ZrTiO4 (Pmn21), (100) surface, 7.8 Å film by DFT-HSE06 -> ionization potential 8.40 eV
KSbS2 (C2/c), (001) surface, 11.9 Å film by DFT-PBE -> mean distance to the nearest neighbour 2.630 Å, distance between the film's outermost nuclei 9.249 Å, shortest distance between two atoms 2.368 Å